tetragonal Hf-Ti-Os compound Hf₂TiOs (P4/mmm) was studied in GGA-PBEsol, where its volume equals 18.0 Å³ per atom.
monoclinic Sr₂ZnO₃ (strontium zinc oxide) (C2/c) was studied in PET-OMat-S (machine-learned potential), where its volume equals 15.7 Å³ per atom.
Within GGA-PBEsol, K4Hf3TiS8 (R-3m) is found to have a volume of 20.9 Å³ per atom.
Ca5MgS6 (C2/m) was studied in r2SCAN meta-GGA, where its volume equals 22.2 Å³ per atom.